* antiperovskite Sc₃SnC: PET-OMAD-S (machine-learned potential) Hill-averaged shear modulus G_H 82.94 GPa, Young's modulus (Voigt–Reuss–Hill average) 196.2 GPa, C11 231.7 GPa, C12 38.98 GPa, C44 75.04 GPa, maximum phonon frequency at Γ (simulation cell) 547.1 cm-1
* monoclinic Na₂HgGeSSe₃ [Cm]: PET-OMat-S (machine-learned potential) Hill-averaged shear modulus G_H 8.80 GPa, Young's modulus (Voigt–Reuss–Hill average) 23.24 GPa, maximum phonon frequency at Γ (simulation cell) 349.7 cm-1, Hill-averaged Poisson ratio 0.321, longitudinal wave velocity of the polycrystalline aggregate 2.719 km/s, v_t (polycrystal) 1.397 km/s
* Y2ZnGa3 [P3m1]: PET-OMAD-S (machine-learned potential) Hill-averaged shear modulus G_H 48.09 GPa, Young's modulus (Voigt–Reuss–Hill average) 118.5 GPa, C11 154.2 GPa, C12 41.15 GPa, C13 56.07 GPa, C33 78.13 GPa
* monoclinic CsPdI₃ [C2/m]: SevenNet-0 (machine-learned potential) (remark: doubtful: it relaxed to a cell whose proportions differ from the given one's by over 8%) Hill-averaged shear modulus G_H 1.83 GPa, Young's modulus (Voigt–Reuss–Hill average) 5.04 GPa, Hill-averaged Poisson ratio 0.380, longitudinal wave velocity of the polycrystalline aggregate 1.500 km/s, v_t (polycrystal) 0.661 km/s, θ_D^el 60.59 K
* orthorhombic CdHgSTe [Pmm2]: Stillinger-Weber (force field) Hill-averaged shear modulus G_H 20.84 GPa, Young's modulus (Voigt–Reuss–Hill average) 54.73 GPa, Hill-averaged Poisson ratio 0.313, longitudinal wave velocity of the polycrystalline aggregate 3.366 km/s, v_t (polycrystal) 1.755 km/s, θ_D^el 190.3 K
* monoclinic Al₂InGa₂As₅ [Cm]: PET-OMAD-S (machine-learned potential) Hill-averaged shear modulus G_H 32.86 GPa, Young's modulus (Voigt–Reuss–Hill average) 83.76 GPa, maximum phonon frequency at Γ (simulation cell) 348.0 cm-1, mixing energy relative to Al₃Ga₂As₅ and In₃Ga₂As₅ in the Imm2 structure 3.269 meV atom⁻¹, Hill-averaged Poisson ratio 0.275, H_V (empirical estimate) 4.962 GPa
* CsRb2InCl4 [P2/m]: PET-OMat-S (machine-learned potential) Hill-averaged shear modulus G_H 6.80 GPa, Young's modulus (Voigt–Reuss–Hill average) 17.58 GPa, maximum phonon frequency at Γ (simulation cell) 142.0 cm-1, Hill-averaged Poisson ratio 0.293, longitudinal wave velocity of the polycrystalline aggregate 2.765 km/s, v_t (polycrystal) 1.496 km/s
* tetragonal Al₄PAs₂Sb [P-4m2]: PBEsol Hill-averaged shear modulus G_H 37.20 GPa, Young's modulus (Voigt–Reuss–Hill average) 94.78 GPa, C11 127.9 GPa, C12 30.09 GPa, C13 53.00 GPa
* triclinic AgCuVSO₃ [P1]: MACE-MPA-0 (machine-learned potential) Hill-averaged shear modulus G_H 11.30 GPa, Young's modulus (Voigt–Reuss–Hill average) 30.13 GPa, Hill-averaged Poisson ratio 0.333, longitudinal wave velocity of the polycrystalline aggregate 3.318 km/s, v_t (polycrystal) 1.660 km/s, θ_D^el 213.6 K
* trigonal magnesium orthogermanate [P-3m1]: PET-OMat-S+D3(BJ) (machine-learned potential) Hill-averaged shear modulus G_H 63.99 GPa, Young's modulus (Voigt–Reuss–Hill average) 161.8 GPa, C11 171.4 GPa, C12 76.90 GPa, C13 58.66 GPa, C33 324.6 GPa; vs experiment: Mg2GeO4 (spinel, Fd-3m): shear modulus 110 GPa (single crystal, 298 K)
* zincblende magnesium monosulfide: PBEsol Hill-averaged shear modulus G_H 18.33 GPa, Young's modulus (Voigt–Reuss–Hill average) 49.79 GPa, relative energy vs. the P42/mnm polymorph -19.86 meV atom⁻¹, Hill-averaged Poisson ratio 0.358, longitudinal wave velocity of the polycrystalline aggregate 6.319 km/s
* Cs2SnCl4I2 [I4/mmm]: PET-OMAD-S (machine-learned potential) Hill-averaged shear modulus G_H 5.68 GPa, Young's modulus (Voigt–Reuss–Hill average) 14.35 GPa, C11 19.31 GPa, C12 6.02 GPa, C13 7.48 GPa, C33 12.26 GPa
* hexagonal Ti₄GeSiC₂ [P-6m2]: PET-OMat-S (machine-learned potential) Hill-averaged shear modulus G_H 111.9 GPa, Young's modulus (Voigt–Reuss–Hill average) 272.4 GPa, C11 288.2 GPa, C12 95.70 GPa, C13 86.72 GPa, C33 333.5 GPa
* rhombohedral InBNP [R3m]: PBEsol Hill-averaged shear modulus G_H 75.89 GPa, Young's modulus (Voigt–Reuss–Hill average) 191.9 GPa, C11 247.7 GPa, C12 69.00 GPa, C13 63.91 GPa, C33 343.4 GPa
* orthorhombic InBAl₃Sb₅ [Imm2]: PBEsol Hill-averaged shear modulus G_H 27.96 GPa, Young's modulus (Voigt–Reuss–Hill average) 72.01 GPa, Hill-averaged Poisson ratio 0.288, H_V (empirical estimate) 4.222 GPa, longitudinal wave velocity of the polycrystalline aggregate 4.383 km/s, v_t (polycrystal) 2.393 km/s
* orthorhombic CuAsS₂ [Pnma]: PET-MAD-S 1.6 (machine-learned potential) Hill-averaged shear modulus G_H 21.14 GPa, Young's modulus (Voigt–Reuss–Hill average) 52.50 GPa, Hill-averaged Poisson ratio 0.242, longitudinal wave velocity of the polycrystalline aggregate 3.826 km/s, v_t (polycrystal) 2.233 km/s, θ_D^el 272.4 K
* L12 TiNi3 [Pm-3m]: PET-OMat-S (machine-learned potential) Hill-averaged shear modulus G_H 92.43 GPa, Young's modulus (Voigt–Reuss–Hill average) 239.2 GPa, C11 277.6 GPa, C12 151.9 GPa, C44 119.7 GPa, Hill-averaged Poisson ratio 0.294
* Zr4GeC2P [P-6m2]: PET-OMAD-S (machine-learned potential) Hill-averaged shear modulus G_H 95.44 GPa, Young's modulus (Voigt–Reuss–Hill average) 236.6 GPa, C11 251.5 GPa, C12 96.39 GPa, C13 95.51 GPa, C33 288.1 GPa
* Sr3Fe2O5 [Immm]: PBEsol (remark: doubtful) Hill-averaged shear modulus G_H 68.23 GPa, Young's modulus (Voigt–Reuss–Hill average) 169.2 GPa, Hill-averaged Poisson ratio 0.240, longitudinal wave velocity of the polycrystalline aggregate 5.955 km/s, v_t (polycrystal) 3.483 km/s, θ_D^el 483.9 K
* PdRh2Pt [I-4m2]: SevenNet-l3i5 (machine-learned potential) Hill-averaged shear modulus G_H 70.99 GPa, Young's modulus (Voigt–Reuss–Hill average) 193.3 GPa, C11 287.2 GPa, C12 200.0 GPa, C13 206.2 GPa, C33 294.0 GPa
* triclinic ZnCuSn₂P₃Sb [P1]: PET-OMAD-S (machine-learned potential) Hill-averaged shear modulus G_H 23.19 GPa, Young's modulus (Voigt–Reuss–Hill average) 62.34 GPa, Hill-averaged Poisson ratio 0.344, longitudinal wave velocity of the polycrystalline aggregate 4.336 km/s, v_t (polycrystal) 2.113 km/s, θ_D^el 247.7 K
* rhombohedral Al₈Sb₅As₃ [R3]: PET-OMAD-S+D3(BJ) (machine-learned potential) Hill-averaged shear modulus G_H 24.90 GPa, Young's modulus (Voigt–Reuss–Hill average) 65.30 GPa, maximum phonon frequency at Γ (simulation cell) 332.5 cm-1, mixing energy relative to AlAs and AlSb in the Pa-3 structure 19.73 meV atom⁻¹, Hill-averaged Poisson ratio 0.311, H_V (empirical estimate) 3.761 GPa
* tetragonal Ba₂AuAlO₄ [P4/mmm]: MACE-MPA-0 (machine-learned potential) Hill-averaged shear modulus G_H 41.34 GPa, Young's modulus (Voigt–Reuss–Hill average) 108.0 GPa, C11 142.2 GPa, C12 79.24 GPa, C13 64.58 GPa, C33 133.9 GPa
* Cs2Li4BrCl5 [I-42m]: HISS+SOC Hill-averaged shear modulus G_H 10.96 GPa, Young's modulus (Voigt–Reuss–Hill average) 28.21 GPa, maximum phonon frequency at Γ (simulation cell) 399.0 cm-1, mixing energy relative to CsLi₂Br₃ and CsLi₂Cl₃ in the P-4m2 structure 8.048 meV atom⁻¹, Hill-averaged Poisson ratio 0.286, longitudinal wave velocity of the polycrystalline aggregate 3.527 km/s